Computed values

| Formula | Symmetry | System | Method | Remark | Result | expt. |
|---|---|---|---|---|---|---|
| HfNbRh6 | #123 | - | HISS | - | density of states N(E) averaged over approximately EF ± 0.4 eV 0.400 states/eV per atom | - |
| MgCd2S3 | - | (10-10) thin film, around 10 Å thick, {211} surface in the parent cubic setting, substitutional Hg on the outermost Cd sites | HSE06 | - | E_vac − E_CBM 4.65 eV | - |
| ScZrSnC | #187 | neutral scandium antisite on the zirconium site (Sc(Zr)), supercell of 32 atoms | TM | - | density of states N(E) averaged over approximately EF ± 0.4 eV 0.367 states/eV per atom | - |
| In2AlF6(010) surface | #12 | film 10.8 angstroms in thickness | HSE06 | doubtful: it includes the strain energy of another functional's geometry | specific surface energy 0.17 J m-2 | - |
| α-V2O5 | Pmmn | H substituting for O (1-fold site), 1 in 20 | HSE06 | doubtful: the run may have ended in a false, metastable or unconverged electronic or spin state | calculated maximum bandgap in the neighbourhood of the Fermi energy 2.429 eV; calculated HOMO-LUMO gap 0.000 eV; total spin magnetic moment of the cell 0.500 μ_B; largest single-site spin moment (m_max) 0.326 μ_B | undoped V2O5 (Pmmn): band gap = 2.3 eV |
| CrMn3Te8 | R-3m | sheet, 1 layer | rVV10 | - | energy of cleavage 0.45 J m-2 | - |
| V7W2Mo2 | C2/m | (001) surface, 17.1 Å film | r²SCAN | - | specific surface energy 3.04 J m-2 | - |
| Sr3Al2Sn4 | C2/m | - | r²SCAN | - | shortest interatomic contact 2.736 Å | - |
| Ca2ZrSnN4 | #10 | - | PBEsol | - | CBM effective mass 0.40 mₑ | - |
| AuSnSb | #146 | zinc dopant on a gold site (Zn(Au)) (site 1 of 3), site fraction 1/12 | r²SCAN+SOC | - | energy of substitution 0.25 eV | - |
| MoP | #156 | aluminum dopant on a molybdenum site (Al(Mo)), site fraction 1/18 | r²SCAN | - | lattice parameter along the a axis 3.248 Å; cell length c 3.175 Å; mean dopant-site bond length (CN = 6) 2.500 Å; lattice volume change on a per-atom basis 0.587 % | - |
| CoCrAs2 | #31 | - | HSE06 | - | magnetic moment 0.85 μB/atom | - |
| Sr3BeN2O | #123 | lithium dopant on a beryllium site (Li(Be)), site fraction 1/4 | HSE06 | doubtful: the run may have ended in a false, metastable or unconverged electronic or spin state | calculated maximum bandgap in the neighbourhood of the Fermi energy 1.811 eV; total spin magnetic moment of the cell 0.000 μ_B; largest single-site spin moment (m_max) 0.000 μ_B | - |
| two-layer pseudowollastonite (CaSiO3) | #15 | iron dopant on a silicon site (Fe(Si)) (site 1 of 2), site fraction 1/6 | PBEsol | doubtful | calculated maximum bandgap in the neighbourhood of the Fermi energy 1.323 eV | - |
| Zr5Si3 | #69 | - | LDA | - | density of states N(E) averaged over approximately EF ± 0.4 eV 0.963 states/eV per atom | - |
| WNi3 | P63/mmc | (0001) surface, 4.2 Å film | r²SCAN | - | E_vac − EF 5.10 eV | - |
| Ti2TaBi(110) surface | #123 | film 9.8 angstroms in thickness | PET-OMAD-S (machine-learned potential) | - | specific surface energy 1.29 J m-2 | - |
| Mn4SnO8 | #12 | neutral missing oxygen atom (v(O)) (site 2 of 3), supercell of 26 atoms | r²SCAN0 | not the ground state | total spin magnetic moment of the cell 34 μ_B; largest single-site spin moment (m_max) 4.354 μ_B | - |
| BaAlNbO5 | C2/c | - | r²SCAN | doubtful | hole conductivity effective mass (directional harmonic mean) 1.988 mₑ | - |
| Zr2WTi2C5 | #166 | silicon dopant on a carbon site (Si(C)) (next to 6 Ti), site fraction 1/20 | PET-MAD-S 1.6 (machine-learned potential) | - | energy of substitution 2.48 eV | - |
| CrPt5As | #123 | neutral missing chromium atom (v(Cr)), supercell of 28 atoms | PBEsol | - | mean outward displacement of first-shell atoms from the defect site -0.013 Å; maximum atomic displacement in the host lattice 0.017 Å | - |
| Cd3ZnS4 | R3m | In substituting for Zn, 1 in 4 | r²SCAN+SOC | doubtful | energy of substitution 1.17 eV | - |
| Nb6FeAs2(10-10) surface | #189 | film 12.2 angstroms in thickness | PBEsol | - | E_vac − EF 4.18 eV | - |
| RbO8 | C2/m | (100) surface, 7.0 Å film | TM | doubtful: it includes the strain energy of another functional's geometry | specific surface energy 0.10 J m-2 | - |
| Co4NiCu2(11-20) surface | #166 | film 3.7 angstroms in thickness | r²SCAN | doubtful: it includes the strain energy of another functional's geometry | specific surface energy 2.34 J m-2 | - |
| Ru11Rh3 | #156 | silver dopant on a ruthenium site (Ag(Ru)) (site 11 of 11), doped with 3.03% silver | TASK | - | density of states N(E) averaged over approximately EF ± 0.4 eV 0.871 states/eV per atom | - |
| AuAgIn | I4mm | (110) surface, 12.6 Å film | r²SCAN+SOC | - | density of states N(E) averaged over approximately EF ± 0.2 eV 0.313 states/eV per atom | - |
| InAlS3 | C2/m | neutral Al-on-In antisite, 30-atom cell, from the pure elements | SevenNet-0+D3(BJ) (machine-learned potential) | - | defect formation energy -1.11 eV | - |
| Zr3Sc5Pb8 | #8 | - | r²SCAN | - | V/N 25.0 Å3/atom | - |
| Sc4FeZn3 | P4/mmm | (110) surface, 4.5 Å film | PBEsol | - | calculated E_gap 0.00 eV | - |
| La2CrNiO6 | #148 | - | MACE-MPA-0 (machine-learned potential) | - | highest Γ-point phonon frequency of the simulation cell 538.6 cm-1; enthalpy of mixing ΔH_mix from the R-3c end members LaNiO3 and LaCrO3 -21.70 meV atom⁻¹ | - |
| Pt3SnSeS7 | #8 | - | HSE06+D3(BJ) | - | calculated maximum bandgap in the neighbourhood of the Fermi energy 1.035 eV; calculated HOMO-LUMO gap 1.035 eV | - |